Simulation summary

formula & space group & system & theory & remark & computed energy band gap [eV] & experiment \\
\hline
CaSnO3 & Pnma & (100) surface, 8.5 Å film & HISS+SOC & - & 4.04 & bulk CaSnO3 (orthorhombic perovskite, Pnma): band gap = 4.4 eV \\
MnPtSe$_4$ & C2/m, monoclinic & 2D form, 2 monolayers & TM & not the ground state; doubtful: the gap is so narrow that the bands may be crossed or inverted & 0.12 & - \\